| Formula | Space group | Case | Method | Result |
|---|---|---|---|---|
| ZnRe2O8 | P-3m1 | sheet, 1 layer | HSE03 | calculated band gap 5.29 eV |
| Ge2Ni2Sr | I4/mmm, tetragonal | (101) slab, 15.3 Å thick layer | GGA-PBEsol | vacuum work function 4.38 eV |